DFT results

r²SCAN predicts that the Ruddlesden-Popper Sr₃Fe₂O₆ (1 0 1) surface (3.7 Å film) (remark: not the ground state) has a surface energy of 0.84 J/m².
r2SCAN+rVV10 predicts that the tetragonal YbNi₄P₂ (0 0 1) surface [P4₂/mnm] (7.1 Å film) (remark: doubtful: it includes the strain energy of another functional's geometry) has a surface energy of 2.22 J/m².
PET-MAD-S 1.6 (machine-learned potential) gives the (100) surface of SrCa2Cu9 [C2/m] (12.6 Å film) a surface energy of 1.03 J/m².
r²SCAN predicts that the tetragonal In₄Sn (1 0 0) surface [P4/nbm] (12.9 Å film) has a surface energy of 0.50 J/m².
BLYP gives the (010) surface of SrSn2Te3 [Immm] (9.6 Å film) (remark: doubtful: it includes the strain energy of another functional's geometry) a surface energy of 0.12 J/m².
PBEsol predicts that the (11-20) surface of BaSrIrGa [R3m] (8.7 Å film) has a surface energy of 0.64 J/m².
r²SCAN predicts that the rhombohedral Mg₈LaSb₆ (112̄0) surface [R3̄] (8.1 Å film) has a surface energy of 0.73 J/m².
r²SCAN gives the (001) surface of Sc5TiIn6 [Immm] (13.3 Å film) a surface energy of 1.04 J/m².
HISS gives the orthorhombic Sc₃Cu (0 1 0) surface [Immm] (4.8 Å film) (remark: doubtful: it includes the strain energy of another functional's geometry) a surface energy of 1.22 J/m².
PBEsol predicts that the (100) surface of Ru3Co3Ni2Al4 [P2/m] (12.1 Å film) has a surface energy of 2.35 J/m².
MACE-MPA-0 (machine-learned potential) gives the orthorhombic CdZnO₂ (1 1 0) surface [Cmc2₁] (9.1 Å film) (remark: doubtful: the cells may differ in a second way, such as a distortion that only some of them made, so their differences needn't come from the stated change) a surface energy of 0.65 J/m².
PET-OMat-S (machine-learned potential) predicts that the (11-20) surface of PtAu3 [R-3m] (5.7 Å film) has a surface energy of 1.17 J/m².
PET-MAD-S 1.6 (machine-learned potential) predicts that the (111) surface of UIr3 [Pm-3m] (4.6 Å film) has a surface energy of 2.00 J/m².
PBEsol gives the monoclinic SrSiAs₂O₈ (1 0 0) surface [C2/m] (11.8 Å film) a surface energy of 1.86 J/m².
HSE06 gives the (010) surface of V4W5 [C2/m] (4.3 Å film) (remark: doubtful: it includes the strain energy of another functional's geometry) a surface energy of 3.39 J/m².
r2SCAN+rVV10 predicts that the tetragonal Ga₂SiSe (1 1 0) surface [I4̄2d] (10.0 Å film) has a surface energy of 0.86 J/m².
SevenNet-l3i5 (machine-learned potential) predicts that the monoclinic magnesium metavanadate (0 0 1) surface [C2/c] (5.4 Å film) has a surface energy of 0.64 J/m².
r²SCAN predicts that the (11-20) surface of Sr2CN2F2 [P-3m1] (6.0 Å film) has a surface energy of 0.64 J/m².
r2SCAN+D3(BJ)+SOC predicts that the trigonal Mg₂YAs₂ (0001) surface [P3̄m1] (13.7 Å film) (remark: doubtful: it includes the strain energy of another functional's geometry) has a surface energy of 0.89 J/m².
PBEsol gives the (11-20) surface of Li2NbVSe4 [P-6m2] (5.1 Å film) a surface energy of 1.03 J/m².
PBEsol predicts that the trigonal YScCu₂O₄ (112̄0) surface [P3̄m1] (8.4 Å film) has a surface energy of 0.96 J/m².
r2SCAN+rVV10 predicts that the tetragonal Zr₂Sn (1 0 0) surface [P4/nmm] (8.1 Å film) has a surface energy of 1.98 J/m².
PET-OMat-S (machine-learned potential) gives the monoclinic PdAu₆In₂ (0 0 1) surface [C2/m] (8.0 Å film) a surface energy of 0.82 J/m².
AM05 gives the orthorhombic RbC (0 1 0) surface [Pnma] (11.7 Å film) (remark: doubtful: it includes the strain energy of another functional's geometry) a surface energy of 0.28 J/m².